Task: estimate the r2SCAN+rVV10 result for the reaction O-H* + SiMe3(NEt2) → O-SiMe2(NEt2)* + CH4 (first ligand exchange) on a-SiO2 with 4.1 OH/nm² (slab model with a 1.45 nm² lateral cell) (remark: one patch of a glass that a learned potential made).
Answer: length of the new Si-O bond in the product 1.71 Å